Simulation summary

1. GaNi2Hf2, slab cut parallel to the (101) plane, thickness t ≈ 12 Å (ordered-cell indices), Pt substitution at the outermost Ni sites: hybrid DFT (HSE06) work function 3.62 eV
2. Mn4CuAl5 (P4/mmm), (110) surface, 5.8 Å film: hybrid DFT (HSE06) work function 4.65 eV
3. W2STe3 (No. 6), 2D sheet, N = 2 layers: rev-vdW-DF2 (remark: doubtful) work function 4.51 eV
4. CoPt2Pd (R-3m), (11-20) surface, 8.1 Å film: DFT (r2SCAN) work function 4.86 eV
5. CuGaGe (F-43m), (110) surface, 4.1 Å film: HISS+SOC work function 4.58 eV
6. MgPtIn4 (I4/mcm), (100) surface, 3.4 Å film: DFT (PBEsol) (remark: doubtful: the k-mesh, or the interpolation on it, may be too coarse) work function 4.02 eV
7. molybdenum diarsenide (No. 12), (010) facet, 9.8 Å thick: GAM work function 4.40 eV
8. ScHf2Zn9 (C2/m), (100) surface, 8.4 Å film: DFT (PBEsol) work function 4.15 eV
9. CuZrSi2 (No. 129), (100) facet, 7.4 Å thick: DFT (r2SCAN) work function 4.37 eV
10. MnP-type iron arsenide (No. 62), (001) facet, 5.9 Å thick: hybrid DFT (HSE06) (remark: not the ground state; doubtful) work function 4.98 eV
11. Nb2Ta2CN (No. 156), (11-20) facet, 6.2 Å thick: hybrid DFT (HSE06) work function 3.30 eV
12. SnPd3Ag2 (No. 12), (010) facet, 6.2 Å thick: DFT (r2SCAN) work function 4.48 eV
13. In8TeS2Se5, neutral missing indium atom (v_In) (site 1 of 8) in a sheet, simulation box of 32 atoms: r2SCAN+D3(BJ)-ATM (remark: doubtful) work function 5.62 eV
14. MoTi3C4 (No. 12), (010) facet, 6.1 Å thick: hybrid DFT (HSE06) work function 4.06 eV
15. GaIr2Ti (No. 139), (100) facet, 6.1 Å thick: BLYP work function 4.19 eV
16. Pb5S3Te2 (R-3m), (010) surface, 6.5 Å film: DFT (LDA) work function 4.56 eV